G0W0@ωB97X-D3(BJ)//ωB97X-D3(BJ) predicts that gaseous Ta(CF3)Cl4 (name: tetrachloro(trifluoromethyl)tantalum) (remark: not checked against measurements) has a binding energy of occupied level 13 (counted from the highest, with levels of like energy grouped) of 15.7 eV, a binding energy of occupied level 14 (counted from the highest, with levels of like energy grouped) of 15.8 eV, a binding energy of occupied level 15 (counted from the highest, with levels of like energy grouped) of 16.8 eV, a binding energy of occupied level 16 (counted from the highest, with levels of like energy grouped) of 19.2 eV, a binding energy of occupied level 17 (counted from the highest, with levels of like energy grouped) of 19.9 eV and a binding energy of occupied level 18 (counted from the highest, with levels of like energy grouped) of 23.2 eV. r²SCAN on r²SCAN+rVV10 geometries predicts that a C atom (bonded to 3 F and C; C-F 1.33 to 1.37 Å, C-C 1.53 Å) of intact adsorbed hexafluoroacetylacetone (enol) on clean (100) surface of MgO (surface coverage 0.71 nm⁻²) (remark: at best metastable, as a reacted form is lower; a bond of the surface opens) has a Bader charge of C (ground state) of 1.78 e. r²SCAN+rVV10 gives an O vacancy near the interface of amorphous Al2O3 on single-layer MoS2 (at a depth of 3.7 Å in amorphous Al2O3 from interface 1, 3-fold coordinated by Al) (remark: one site in one model; shallow levels aren't counted; includes a wider rearrangement of the stack; the defect moves or rebonds away from this site; a lower structure may be missing) a stable charge across the gap of monolayer MoS2 of 2 e. DFT (r2SCAN) predicts that cobalt diffusion along the (11-22)[1-100] symmetric tilt grain boundary in hexagonal close-packed ruthenium (remark: this method missed its lab check) has an activation energy including any defect formation (along [1-100]) of 4.18 eV, an activation energy including any defect formation (along [11-2-3]) of 3.53 eV, an activation energy in the easiest direction minus the bulk's of -1.27 eV and an activation energy in the easiest direction minus the bulk's, plus the segregation energy of -1.43 eV. RPBE//rev-vdW-DF2 gives the reaction AlH(CH3)F* → AlH(CH3)* + F* on Al/Ru-terminated RuAl(110) (remark: this method puts whole depositions too far uphill) a reaction energy (each species adsorbed separately) of 0.54 eV. DD-r²SCAN gives a defect pair of a vacancy on the Zn sublattice and Ga replacing Zn in zincite (zinc(II) oxide) (lowest formation energy configuration for each q) (remark: its two charges lie on unlike sites or axes; not checked against measurements) a transition level above valence band (0/-1) of 1.30 eV, a pressure coefficient of the transition level's height above the valence band (0/-1) of -8 meV/GPa and a pressure coefficient of the transition level's depth below the conduction band (0/-1) of 24 meV/GPa. PBEsol at r²SCAN's lattice predicts that a defect pair of Si replacing In and Be replacing Ga in CuAu-type In0.5Ga0.5As (In and Ga in alternate (001) planes (the real alloy is mostly random), charge 0, C1 symmetry, local vibrational mode: the highest of 6) has a harmonic wavenumber (64-site cell, one k-point) of 471 cm-1. hybrid DFT (HSE06) gives interstitial hydrogen near the HfSiO4/Si(001) heterointerface (7.9 Å inside the Si at interface 2, the lower (001) face against HfSiO4, bonds to 2 Si in the +1 charge state and to 1 Si in the -1 charge state) (remark: one site in one model) a net spin moment (charge state +1) of 0.00 μB, a length of the H atom's shortest bond, to Si (charge state +1) of 1.588 Å and an intrinsic atomic orbital (IAO) charge of the H atom (charge state +1) of -0.14 e. harmonic transition-state theory on optB88-vdW//rev-vdW-DF2 predicts that CH2C(C)NCCHN(ads) → CHC(C)NCCHN(ads) + H(ads) on CoSi2(110) with mixed Co/Si termination (remark: the same calculation in rev-vdW-DF2 missed its lab check on barriers) has a log10 of the forward rate constant in s⁻¹ (200 °C) of 7.7, a log10 of the forward rate constant in s⁻¹ (300 °C) of 8.6, a log10 of the forward rate constant in s⁻¹ (400 °C) of 9.3 and a log10 of the backward rate constant in s⁻¹ (300 °C, per site at unit coverages) of 9.8. DD-r²SCAN gives Fe on Ga's site next to Ge on Ga's site in wurtzite GaN (space group P63mc) (net spin 5 μB at charge +1 and 4 μB at charge 0) a mass-weighted displacement ΔQ between the charge states (+1/0) of 0.94 amu^½ Å and a largest displacement of an atom between the charge states (+1/0) of 0.09 Å. PBE0-D3(BJ) on r²SCAN+rVV10 geometries predicts that the reaction Si-O + H2O → Si-OH + H-O of one molecule with one Si-O bond in vitreous TiSi2O6 (at one 1.61 Å bond between the attacked Si (bonded to 4 O) and the leaving O (bonded to 1 Si and 2 Ti, at 111° and 138° to the bond), selected for its low transition state) (remark: barely checked against measurements; a learned potential made the glass; other bonds change too; probably about 0.2 eV too low, to judge by coupled cluster on molecules; the search is unsure in glasses with a metal; includes the molecule's move from another atom, where it may react more easily; the attacked bond doesn't fully break) has an activation barrier (from the molecule's lowest state beside the bond) of 0.99 eV. PBEsol on HSE06 geometries gives Ga on Al's site next to Mg on Al's site in α-Al2O3 (space group R-3c) (charge 0, spin 1/2, about C1 symmetry, nucleus: O with 3 Al at 1.87 to 2.01 Å and 1 Ga at 1.89 Å, 2.85 Å from the atom with the most spin) an isotropic ¹⁷O hyperfine coupling a of 0.50 MHz, an axial ¹⁷O hyperfine coupling b (A∥ = a + 2b) of -4.84 MHz, a quadrupole coupling eQVzz/h of ¹⁷O of -2.91 MHz and a net spin on the atom (in its Voronoi cell) of 0.028 electrons. HSE06//r²SCAN+rVV10 predicts that AlN(0001), with OH on three in four of the top Al atoms and H2O on the rest (1.00 nm² cell) (remark: the polar slab has an unscreened field) has a highest occupied level of the slab's upper half (relative to vacuum) of -7.54 eV and a lowest unoccupied level of the slab's upper half (relative to vacuum) of -1.61 eV. optB88-vdW//rev-vdW-DF2 gives HCOO on PF3-precovered Rh(111) (3.0 PF3/nm²) (in-plane cell area 1.01 nm²) (remark: the same calculation in rev-vdW-DF2 missed its lab check on clean surfaces) a formation energy (against H2O(g), CH4(g) and H2(g)) of 0.89 eV and a change in adsorption energy from the clean surface (positive if weaker) of -0.09 eV. CCSD(T)//ωB97X-D3(BJ) gives the gas-phase protolysis Al(CH3O)Cl2 + CH3OH → Al(CH3O)2Cl + HCl a reaction enthalpy at 298 K of 19.0 kJ/mol. rev-vdW-DF2 gives the band of the Si-O stretch of OH bonded to Si (the lower in wavenumber of 2 such; one mode per cell) at the reacting site before the step O-Hf(C5H5)(NMe2)2* → O-HfH(C5H5)(NMe2)* + MeN=CH2 (earlier: HfCp(NMe2)3 binds at O-H and loses NMe2 as HNMe2) on OH-terminated α-cristobalite SiO2(101) with 4.9 single Si-OH groups per nm² (in-plane cell area of 1.6 nm²) (remark: not checked against measurements) an infrared intensity (per cell, field normal to the surface) of 27 km/mol. harmonic transition-state theory on RPBE//rev-vdW-DF2 predicts that SiH2I2* dissociation into SiH2I* and I* on the Si-terminated (112) surface of tetragonal MoSi2 with 8.1 preadsorbed Cl atoms per nm² (in-plane cell area 1.24 nm²) (remark: the surface itself rearranges; the layer has a lower arrangement that the search missed; the layer rearranges into a higher form than its reference, and a lower one may exist; may include a further rebuilding of the surface; the barrier may be too low, as DFT didn't follow the whole path; the reactant is unbound in this method, so this means little) has a log10 of the forward rate constant in s⁻¹ (200 °C) of -16.9, a log10 of the forward rate constant in s⁻¹ (300 °C) of -11.7 and a log10 of the forward rate constant in s⁻¹ (400 °C) of -8.1. r²SCAN on r²SCAN+rVV10 geometries gives a surface Al atom (bonded to 8 Al, and to Mo of the adsorbate; 0.1 Å below the adsorbate-free surface's top heavy atom) beside reacted MoF6 (split into F4Mo (on Al) and 2 × F (on Al)) on adsorbate-free Al(111) (surface coverage 0.91 nm⁻²) (remark: other products may be lower) a Bader charge of Al (ground state) of 0.48 e and a Bader charge of Al (with the core hole, counting its charge) of -1.32 e. HSE06 on r²SCAN geometries predicts that a Ga atom (bonded to 4 O and 1 H; to 4 O without the defect; 2.03 Å from the defect) at interstitial H (charge -1; as H on metal; nearest metals Zn at 1.7 Å, Ga at 2.0 Å, Zn at 2.0 Å, Ga at 3.1 Å and Zn at 3.2 Å) in In-Ga-Zn oxide (amorphous, 2:1:2 metal atomic ratio) (remark: such values missed their lab check; a learned potential made the glass; usually not the lowest form at this charge) has a quadrupole coupling C_Q of ⁷¹Ga of -24.9 MHz. ωB97M-V/SMD//B3LYP-D4 gives TS2 of Ge–Si bond oxidation by ClO⁻(aq), Ge(SiH3)3–SiH3 model cluster of SiGe (3 further explicit waters, etchant at 1 mol/L, multistep oxidation; at this point: Ge-O forms, Ge-Si breaks and O-Cl breaks) a Ge-Si Wiberg bond order (bond to the leaving group) of 0.76, an intrinsic atomic orbital charge on the central Ge of -0.31 e, an intrinsic atomic orbital charge on the leaving Si of 0.65 e and a Ge-O Wiberg bond order (forming bond) of 0.09. r²SCAN+rVV10 + harmonic transition-state theory on rescaled r²SCAN geometries and vibrations predicts that S interstitial migration in tantalum disilicide (space group P6_222, No. 180) (S on the Si site with that atom kicked out in the ground state, along the fastest diffusion direction, [001], H2S and H2 at 1 bar each, assuming a dilute solution and no compound formation) (remark: not checked against measurements; one saddle of the network is mostly a move of host atoms, with an assumed prefactor; reaching this path from the most stable site may cost more) has a log10 of the permeability in atoms/(m s) (100 °C) of -61.5, a log10 of the permeability in atoms/(m s) (400 °C) of -25.5 and a log10 of the permeability in atoms/(m s) (800 °C) of -8.7. r²SCAN+rVV10 gives the etch step (*Ge)2(*GeF)GeF + H2O(g) → (*Ge)2GeF(OH) + *GeHF (H2O breaking the Ge-Ge dimer bond) on Ge(100)-(2×1), with one F on each dimer atom (1.28 nm² cell) a change in the cell's outward dipole (with the products adsorbed, from the surface before the step) of 0.46 e Å. harmonic transition-state theory on rev-vdW-DF2 predicts that the reaction SiF2N(CH3)2* → N(CH3)2* + SiF2* on Si/Ti-terminated C54-TiSi2(131) (axes a < b < c) (remark: this method missed its lab check on barriers) has a log10 of the forward rate constant in s⁻¹ (200 °C) of 8.2, a log10 of the forward rate constant in s⁻¹ (300 °C) of 9.1, a log10 of the forward rate constant in s⁻¹ (400 °C) of 9.8 and a log10 of the backward rate constant in s⁻¹ (300 °C, per site at unit coverages) of 9.2. hybrid DFT (HSE06) predicts that Sn on Si's site next to interstitial F in diamond cubic Si (space group Fd-3m) (net spin 1 μB at charge 0 and 0 μB at charge -1, in a metastable form at charge 0) (remark: one charge is never the lowest (negative U); such energies were too low in their lab check) has a vertical emission energy if radiative (electron capture at charge 0) of 0.68 eV, a vertical photoionization energy (electron release from charge -1) of 1.03 eV, a vertical emission energy if radiative (hole capture at charge -1) of 0.11 eV and a vertical photoionization energy (hole release from charge 0) of 0.46 eV. dielectric-dependent r²SCAN hybrid on r²SCAN geometries predicts that Ga on As's site at the Ga core of the Lomer edge dislocation in gallium(III) arsenide (space group F-43m, No. 216) (Burgers vector 1/2⟨110⟩, line along ⟨110⟩, glide plane (001), core structure: 5/7 ring, one defect per 16.0 Å of line) (remark: the same calculation in r2SCAN missed its lab check in Si; may be much too strong, as the cell's other dislocations add to the shear; the crystal between the cell's cores is strongly sheared) has a binding energy to the dislocation (positive if they attract, Fermi level 47% of the way up the gap, charge 0 at the core and -1 in the bulk) of 0.72 eV. HISS predicts that amorphous indium gallium zinc oxide (In:Ga:Zn = 1:4:1 in atomic ratio) with interstitial oxygen (site hosting a peroxo group at defect charge 0, one O having Ga neighbors at 1.92 and 1.95 Å, its partner Ga at 2.03 Å and Zn at 2.06 Å) (remark: a learned potential made the glass; not checked against measurements, and a related check on crystals missed; one site in one model; includes a lasting rearrangement of the glass) has a transition level below conduction band (0/-2) of 1.65 eV and a transition level above valence band (0/-2) of 2.35 eV. r²SCAN with HSE06 band edges gives Ca replacing Ga in zinc blende gallium(III) phosphide (space group F-43m, No. 216) (remark: such peaks were too low in GaN; this method missed its lab check on levels) an emission peak if radiative (electron capture at charge 0) of 1.46 eV. DFT (r2SCAN) gives the Σ9 (221)[1-10] symmetric tilt grain boundary in fcc Cu (pulled along its normal at 0 K with the lateral lattice held, 80-site bicrystal 5.1 Å across at its narrowest with boundaries 12 Å apart, 450 eV cutoff, strain counted from the clean bicrystal's length) (remark: not fully relaxed) a radius of the largest void, to the nearest nucleus (at 18% strain) of 2.8 Å and a largest lateral slip between neighbouring atoms (at 18% strain) of 1.9 Å. ωB97M-V/SMD//B3LYP-D4 gives the second transition state in the aqueous cleavage of the Si-As bond of SiH2(OH)-AsH2 (a cluster model of arsenic-doped silicon) by F⁻ with NH4⁺ (3 further explicit waters, etchant at 1 mol/L, its parts already together, associative path; at this point: Si-As breaks) a Si-As Wiberg bond order (bond to the leaving group) of 0.28, an intrinsic atomic orbital charge on the central Si of 1.34 e and an intrinsic atomic orbital charge on the leaving As of -0.57 e. DFT (r2SCAN) gives a single N atom inserted into amorphous Ti35Al15N50 (averaged over cells) (remark: not checked against measurements; an unconverged hop may be higher; exchange with the host's own atoms wasn't searched, and may be easier; a learned potential made the glass) a zero-point correction to the activation energy of permeation (from N2 gas) of 0.00 eV and a zero-point correction to the activation energy of diffusion of -0.02 eV. rev-vdW-DF2 with spin-orbit coupling gives bilayer WSSe with the Se–Se interface (S–W–Se/Se–W–S) and AbA BcB stacking (strain: +4% biaxial, stacking order: bottom → top, anions: uppercase) (remark: not checked against measurements) a valence band maximum relative to the vacuum above (at Γ) of -5.650 eV, a share of the valence band maximum on layer 1 from the bottom of 42 %, a share of the valence band maximum on layer 2 from the bottom of 58 %, a conduction band minimum relative to the vacuum above (at K) of -4.948 eV, a share of the conduction band minimum on layer 1 from the bottom of 100 % and a share of the conduction band minimum on layer 2 from the bottom of 0.00 %. r²SCAN+rVV10//rev-vdW-DF2 gives the reaction CoCp(CO)2* → Co(cyclo[CCHCHCHCH])(CO)2* + H* on Co/Si-terminated CoSi(100) precovered with 15.4 H per nm² (in-plane cell area 1.56 nm²) (remark: the same calculation in rev-vdW-DF2 missed its lab check on clean surfaces' barriers; the barrier may be too high, as the path starts above the reactants' lowest state; the slab's lower magnetic state isn't used) an activation barrier from the adsorbed reactant of 0.61 eV, an energy of the transition state relative to the gas-phase reactant of -1.07 eV and an energy of the transition state less that on the clean surface, both relative to the gas of 1.36 eV.